Calculated properties

Crystal, System, Theory, Remark, Result
gas-phase oxygen transfer Ir(EtCp)(CO) + N2O → IrO(EtCp)(CO) + N2, -, PW6B95-D3(BJ)//ωB97X-D3(BJ), the same calculation in ωB97M-V missed its lab check on transition metals' reaction enthalpies; strong spin-orbit coupling is left out, reaction enthalpy at 298 K -231.6 kJ/mol
NH2NH on CH2CHCH2/Ru(0001) at a precoverage of 2.9 CH2CHCH2/nm², in-plane cell area 1.02 nm², optB88-vdW//rev-vdW-DF2, the same calculation in rev-vdW-DF2 missed its lab check on clean surfaces, formation energy (against NH3(g) and H2(g)) 0.46 eV; change in adsorption energy from the clean surface (positive if weaker) 0.38 eV